Calculated properties

r2SCAN+U gives Cu3NiO4 (copper nickel oxide) (space group P4/mmm) a calculated band gap of 0.0 eV.
r²SCAN predicts that chalcopyrite GaAgTe2 has an electronic permittivity by r2SCAN of 9.98. Experimentally, it has an electronic permittivity of 11.86 (in the basal plane, 300 K).
r²SCAN predicts that Y3N (yttrium nitride) (space group P63/mcm) has a largest atomic moment of 0.14 μB, a magnetisation of 0.20 T and a size of the spin polarisation at Fermi level of 44 %.
HSE gives Cd3BeTe4 (cadmium beryllium telluride) (space group I-42m) an energy of formation of -0.5 eV per atom.
r2SCANh gives Ba12Lu5Bi9O42 (barium lutetium bismuth oxide) (space group C2/m) a volume of 16 Å³ per atom.
r²SCAN predicts that Cu2O3 (copper oxide) (space group C2/m) has a largest atomic moment of 0.71 μB, a magnetisation of 0.00 T, a size of the spin polarisation at Fermi level of 0.00 % and a lead of parallel spins over the best other order of -37.5 meV per magnetic atom.
r2SCAN+rVV10 gives ScHf3N5 (space group Cmcm) a volume of 12 Å³ per atom.
r²SCAN predicts that Pd2ZnSiO5 (space group P2/c) has an energy of formation of -1.6 eV per atom.
r2SCAN+rVV10 predicts that Al2BeTeSe3 (space group P1) has a volume of 24 Å³ per atom.
r²SCAN gives PdRuO2 (palladium ruthenium oxide) (space group P21/m) a density of 8.48 g/cm³, an energy above competing phases of 167 meV/atom, a cohesive energy of 4.75 eV/atom and a states at Fermi level of 0.19 per eV per atom.
r²SCAN predicts that Ir2O3F (space group P2/m) has a volume of 11 Å³ per atom.
r2SCAN+rVV10 predicts that Mg3NTe2 (space group I4/mmm) has a net moment of 0.0 μB per atom.
r2SCAN+U gives γ-Ti3O5 (space group C2/c) an energy of formation of -3.2 eV per atom. As measured, Ti3O5 (β) has a formation enthalpy of -585 kcal/mol, or -3.17 eV/atom (298 K).
r²SCAN gives L10-ordered AuFe a density of 13.93 g/cm³, an energy above competing phases of 111 meV/atom, a cohesive energy of 3.93 eV/atom and a states at Fermi level of 0.53 per eV per atom.
GGA-PBEsol predicts that the Ti-Co-Pd compound TiCoPd2 (space group P4mm) has a shear modulus of 100 GPa and a Young's modulus of 259 GPa.
r²SCAN gives the Ti-Mo-Pt compound TiMoPt2 (space group P21/m) a volume of 15 Å³ per atom.
r²SCAN predicts that Cu2AuGe (space group Pmma) has an energy of formation of 0.0 eV per atom.
r²SCAN predicts that AlTiTaN4 (space group P2/m) has a net moment of 0.0 μB per atom.
r²SCAN gives the Co-Sn compound Co4Sn5 (space group P-1) (remark: the magnetic order is undecided) a largest atomic moment of 1.94 μB, a magnetisation of 0.37 T, a size of the spin polarisation at Fermi level of 49 % and a lead of parallel spins over the best other order of 0.0 meV per magnetic atom.
r²SCAN gives Ba2Ge2Bi (space group P21/m) a density of 6.02 g/cm³, an energy above competing phases of 97 meV/atom, a cohesive energy of 3.54 eV/atom and a states at Fermi level of 0.32 per eV per atom.
r²SCAN predicts that NiPdP (nickel palladium phosphide) (space group P-62m) (remark: the crystal is unstable) has an energy given off on taking up solid S of 1.10 eV per S atom.
r²SCAN predicts that Be37Si5P26 (space group C222) has a bulk modulus of 94 GPa.
r2SCAN+U predicts that Cu2CoScO5 (copper cobalt scandium oxide) (space group P63mc) (remark: the magnetic order is undecided) has a net moment of 0.0 μB per atom.
r²SCAN gives a (01-18) slab of BaIn2Pb2Sb2 (barium indium lead antimonide) (space group R-3m) a surface energy of 0.4 J/m².